strained cells' levels (r2SCAN, without spin-orbit coupling) predicts that CdZn₂O₃ (Cc) has a deformation potential E_def of the valence band of 2.1 eV.
hybrid DFT (HSE06) gives InGa4Sb5 (Imm2) a theoretical E_gap of 0.65 eV.
a photodiode's simulation (drift-diffusion, with HSE06's gap and AMSET on r2SCAN's bands) predicts that NaGaSi2O6 (C2/c) has an efficiency-bandwidth product of 0.00 GHz and a quantum efficiency at a wavelength of 193 nm of 0.00 %.
r2SCAN, for the best-conducting or the mean polarisation predicts that Sc2Ag3 (I4/mmm) (wavelength: 633, thickness: 10) (remark: above a zero of ε1 at 2.09 eV that is too damped to count) has an energy ħω_pl of the lowest plasma resonance (highest-conductivity or mean polarisation) of 10.73 eV.
r2SCAN+U gives SrV2O5 (Pmmn) (temperature: 600) (remark: without scattering by spins) a phonon thermal conductivity κph in the direction where it is highest, from the Boltzmann equation with r2SCAN+U at 600 K of 5.03 W/m-K, a r2SCAN+U BTE mean phonon thermal conductivity at 600 K neglecting phonon-isotope scattering of 3.76 W/m-K, a κL along a at 600 K (BTE, r2SCAN+U) of 5.03 W/m-K, a lattice contribution to the thermal conductivity along b at 600 K (Peierls–Boltzmann equation, r2SCAN with a Hubbard U correction) of 3.84 W/m-K and a κph ∥ c (600 K, BTE, r2SCAN with Hubbard U) of 2.38 W/m-K.
r2SCAN+rVV10 gives Sc₃Se₃S (I4₁32) a shear modulus μ of 46 GPa and an elastic modulus (E) of 112 GPa.
at 0 K, r2SCAN+rVV10 predicts that Te₂SO₇ (Pmn2₁) has a largest component of the clamped Pockels tensor of 9.30 pm/V, a maximum clamped electro-optic figure of merit n³r of 70.8 pm/V and a clamped n³r/ε in the optimal direction (ε parallel to the applied field) of 4.54 pm/V.
AMSET without the carriers' screening of phonons (r2SCAN's bands fitted to HSE06's, with spin-orbit coupling) predicts that Ba₃In₂P₄ (C2/c) has a fraction of hole scattering due to polar phonons in the pure crystal at 600 K of 98 %, a thermoelectric power factor (PF) anisotropy ratio, best/worst axis, with hole doping optimized for the best axis (AMSET, T = 600 K) of 2.8, an AMSET best-axis power factor S²σ at optimal hole doping at 600 K of 5.6 μW/(cm K²), an AMSET electrical conductivity at 600 K for a hole concentration of 10¹⁹ cm⁻³ of 17 S/cm and a μh (p = 10¹⁹ cm⁻³, 600 K, AMSET) of 11 cm² V⁻¹ s⁻¹.